Within a learned potential, on slabs that it relaxed and DFT didn't, MgIrO₄ in P2/c is found to have a weighted surface energy ⟨γ⟩ from the Wulff construction (slabs optimised with an ML potential, not with DFT) of 1.055 J m-2, an area fraction of the dominant facet family in the Wulff shape (MLIP-relaxed slabs, no DFT relaxation) of 25 %, a flatness of the equilibrium crystal shape from slabs relaxed with a machine-learning potential rather than DFT of 1.05, an equilibrium morphology elongation (slabs optimised with an ML potential, not with DFT) of 1.39 and an equilibrium morphology sphericity (slabs optimised by ML potential, not by DFT) of 0.93.
Fe3Sn in Pmmn was studied in r2SCAN, where its calculated density equals 8.39 g/cm³, its decomposition energy (negative if stable) equals 119 meV per atom, its cohesive energy per atom equals 4.18 eV atom⁻¹ and its N(EF) equals 0.49 per eV per atom.
Within r2SCAN+rVV10, K₂HfI₆ in C2/m is found to have a magnetization M of 0.00 μB per atom.
Y₂TaC₂ in C2/c was studied in r2SCAN, where its surface energy of the most stable facet and termination in the C-rich limit equals 1.62 J m-2 and its work function Φ for the most stable facet and termination at the C-rich limit equals 3.24 eV.
Within G0W0 with spin-orbit coupling, Sr₂NbO₃N in Cmcm is found to have a calculated VBM–CBM gap of 1.76 eV.
Within r2SCAN+rVV10, GeMoO₂ in R3̄m is found to have a calculated density of 7.17 g/cm³, a decomposition energy (negative if stable) of 280 meV per atom, a cohesive energy per atom of 5.28 eV atom⁻¹ and a N(EF) of 0.31 per eV per atom.
Within r2SCAN, the (101) surface plane of Na₂Au in I4/mcm is found to have a vacuum work function of 2.72 eV.
AsTeSe in C2/m was studied in r2SCAN, where its mean atomic volume equals 29.9 Å3/atom.
Within r2SCAN, the (102) surface plane of BaPt₂S₃ in P4₁2₁2 (remark: may be polar) is found to have a specific surface energy of 0.86 J m-2.
Within derived from the study of a defect (r2SCAN, against HSE06's band edges), and from the study of self-trapping (r2SCAN, with the carrier's self-interaction removed), interstitial H in MgSc₂O₄ in Fd3̄m is found to have an energy to replace an electron hole with H⁺ of -1.29 eV.
Within r2SCAN, the (110) surface of V20Si4C7As in Cmm2 is found to have a specific surface energy of 2.55 J m-2.
Within r2SCAN+rVV10, Cu₂ZnGeTeSe₃ in Cm is found to have a mean atomic volume of 22.7 Å3/atom.
YIrSn in Pnma was studied in r2SCAN, where its calculated VBM–CBM gap equals 0.00 eV.
Li3TeSe3Cl in R3m was studied in r2SCAN+rVV10, where its compression modulus equals 23 GPa.
Within an optimally tuned hybrid (PBE-based), γ-Mg₂GeO₄ is found to have an optimally tuned short-range exact-exchange fraction of 31.7 % and a spread of the Wannier function used for tuning of 0.86 Å².
Within a fit to the RPA's screening (on r2SCAN's bands), Ag₃AsS₄ in Pmn2₁ is found to have a range-separation parameter of the model dielectric function of 1.27 Å⁻¹.
Ba₃Ca₄Sn₄ in Immm was studied in r2SCAN+rVV10, where its shear modulus of elasticity equals 22 GPa and its modulus of elasticity equals 53 GPa.
TlMnZrF₇ in Cmcm was studied in r2SCAN+U (remark: the magnetic order is undecided), where its largest atomic magnetic moment equals 4.30 μ_B, its spontaneous magnetization equals 0.00 T and its energy of the lowest non-ferromagnetic order relative to the ferromagnetic state equals 0.0 meV per magnetic atom.
The (011) surface plane of Pr₃Cu₄Sn₄ in Immm was studied in r2SCAN, where its adsorption energy of intact NH₃ (r²SCAN) equals -0.99 eV.
In the lab, TiS2 (CdI2 type, P-3m1) shows a band gap of 0.3 eV (single crystal). Within HSE06 with spin-orbit coupling, TiS₂ in R3̄m is found to have a calculated VBM–CBM gap of 0.61 eV.
Cd₁₁Pt(CN₂)₁₂ in C2/m was studied in B3LYP (remark: the magnetic order is undecided), where its magnetization M equals 0.04 μB per atom.
Within a search for surface states (r2SCAN), chalcopyrite CdSnP₂ (face: (1 1 0)) is found to have a calculated Eg(surface) of 0.78 eV.
Within r2SCAN, Ti₂VIn in Cmcm is found to have a calculated density of 6.16 g/cm³, a decomposition energy (negative if stable) of 22 meV per atom, a cohesive energy per atom of 4.28 eV atom⁻¹ and a N(EF) of 0.35 per eV per atom.
Within r2SCAN, Fe₂AsS₃ in Pm is found to have a calculated density of 5.51 g/cm³, a decomposition energy (negative if stable) of 45 meV per atom, a cohesive energy per atom of 3.92 eV atom⁻¹ and a N(EF) of 0.07 per eV per atom.